Calculated properties

According to DFT-r2SCAN, trigonal ScMgAu₂Zn₂ in P3̄m1, #164 has a reflectivity at 450 nm of 49 %, a reflectivity at 550 nm of 49 %, a reflectivity at 633 nm of 60 % and a reflectivity at 650 nm of 62 %. According to DFT-r2SCAN, tetragonal MgWRh₆ in P4/mmm, #123 has a reflectivity at 450 nm of 70 %, a reflectivity at 550 nm of 67 %, a reflectivity at 633 nm of 70 % and a reflectivity at 650 nm of 69 %. According to DFT-r2SCAN, tetragonal ScPt₅Zn₄ in P4/mmm, #123 has a reflectivity at 450 nm of 53 %, a reflectivity at 550 nm of 57 %, a reflectivity at 633 nm of 64 % and a reflectivity at 650 nm of 64 %. According to DFT-r2SCAN, tetragonal La₂Ir₄GaGe₃ in P4̄m2, #115 has a reflectivity at 450 nm of 44 %, a reflectivity at 550 nm of 49 %, a reflectivity at 633 nm of 50 % and a reflectivity at 650 nm of 50 %. According to DFT-r2SCAN, orthorhombic CaPd₄Zn₂ in Fmmm, #69 has a reflectivity at 450 nm of 53 %, a reflectivity at 550 nm of 59 %, a reflectivity at 633 nm of 59 % and a reflectivity at 650 nm of 59 %. At the DFT-r2SCAN level, ScGe in Cmcm shows a reflectivity at 450 nm of 43 %, a reflectivity at 550 nm of 45 %, a reflectivity at 633 nm of 44 % and a reflectivity at 650 nm of 44 %. At the DFT-r2SCAN level, tetragonal Y₂AgAu₃Zn₄ in P4̄m2, #115 shows a reflectivity at 450 nm of 48 %, a reflectivity at 550 nm of 69 %, a reflectivity at 633 nm of 76 % and a reflectivity at 650 nm of 78 %. At the DFT-r2SCAN level, L10 CuAu in P4/mmm, #123 shows a reflectivity at 450 nm of 51 %, a reflectivity at 550 nm of 63 %, a reflectivity at 633 nm of 71 % and a reflectivity at 650 nm of 74 %. At the r2SCAN+U level, Cs2Cu2IrO6 in R-3m shows a reflectivity at 450 nm of 20 %, a reflectivity at 550 nm of 33 %, a reflectivity at 633 nm of 32 % and a reflectivity at 650 nm of 34 %. According to DFT-r2SCAN, pyrite-type PtSb₂ has a reflectivity at 450 nm of 60 %, a reflectivity at 550 nm of 58 %, a reflectivity at 633 nm of 56 % and a reflectivity at 650 nm of 56 %. According to DFT-r2SCAN, tetragonal La₂IrAgC in P4/mmm, #123 has a reflectivity at 450 nm of 49 %, a reflectivity at 550 nm of 45 %, a reflectivity at 633 nm of 57 % and a reflectivity at 650 nm of 57 %.